DFT results

PET-OMat-S (machine-learned potential) gives a Fe<sub>3</sub>CoPtNi(11-20) slab [P3m1, trigonal] (t<sub>film</sub> = 6.0 Å) a specific surface energy of 2.02 J/m². PBE+D3(BJ) predicts that a two-dimensional (2D) nanosheet of ZrSSe [P3m1, trigonal] (3 ML) has an ionization energy of 5.72 eV. DFT (PBEsol) predicts that a B2 NiMn(110) slab (t<sub>film</sub> = 10.1 Å) has a mean nearest-neighbour distance of 2.441 angstrom, an extent of the slab's atomic coordinates along the surface normal of 8.233 angstrom and a minimum distance between any two atoms of 2.371 angstrom. DFT (PBE) gives a MgCoF<sub>4</sub>(010) slab [Cmmm, orthorhombic] (t<sub>film</sub> = 6.6 Å) a conduction band minimum below the vacuum level of 4.80 eV. r2SCAN meta-GGA predicts that Ba substituting for La (site 2 of 2) in cubic La2O3 [Ia-3] (1 in 16) has a substitution energy E<sub>sub</sub> of 4.58 eV. DFT (PBE) predicts that a neutral antimony vacancy (site 6 of 6) in Sb<sub>6</sub>SeTe<sub>8</sub> [P1, triclinic] (supercell size: 30 atoms) has an average displacement of first-nearest-neighbor atoms away from the defect site of 0.018 angstrom and a maximum atomic displacement in the host lattice of 0.194 angstrom. DFT (PBEsol) gives Pb3SSeTe (11-20) [P3m1] (10.9 Å thin film) a mean nearest-neighbour distance of 2.809 angstrom, an extent of the slab's atomic coordinates along the surface normal of 9.018 angstrom and a minimum distance between any two atoms of 2.625 angstrom. GFN1-xTB (tight binding) predicts that B substituting for C (site 2 of 2) in Si2CGe [P3m1] (1 in 8) has a N(E) within ~0.4 eV of E<sub>F</sub> of 0.085 states/eV per atom. RPBE gives cobalt incorporated on the lithium sublattice in LiNaAg<sub>2</sub>O<sub>2</sub> [C2/c, monoclinic] (substituted fraction x = 1/4) (remark: doubtful: the moment doesn't fit the electron count, so bands are partly filled on this k-mesh) a net spin magnetization integrated over the cell of 2.967 μB and a maximum spin magnetic moment on a single atom of 2.429 μB. WC predicts that a HgCdSTe(11-20) slab [P3m1, trigonal] (t<sub>film</sub> = 6.5 Å) (remark: doubtful: it includes the strain energy of another functional's geometry) has a specific surface energy of 0.25 J/m². PBE+D3(BJ) gives a Ca<sub>2</sub>N(11-20) slab [R-3m, rhombohedral] (t<sub>film</sub> = 7.2 Å) (remark: doubtful: it includes the strain energy of another functional's geometry) a specific surface energy of 0.96 J/m². r2SCAN meta-GGA predicts that arsenic incorporated on the oxygen sublattice (site 1 of 2) in ScAlO<sub>3</sub> perovskite (doped with 4.17% arsenic) has a maximum spin magnetic moment on a single atom of 0.336 μB.